DFT results

When the (001) surface of CaTeO3 (Pca21) is calculated with r2SCAN+rVV10, the surface formation energy is 0.19 J/m2.
We ran r2SCAN+U on the CuGd3O6(2 0 1) surface (#36) (remark: may be polar) and found that its surface formation energy is 1.10 J/m2.
We ran r2SCAN+rVV10 on the Ti5CN4(10-17) surface (#166) and found that its surface formation energy is 2.26 J/m2.
When the HgCu2GeTeS3(0 1 0) surface (#8) is calculated with r2SCAN meta-GGA, the surface formation energy is 0.40 J/m2.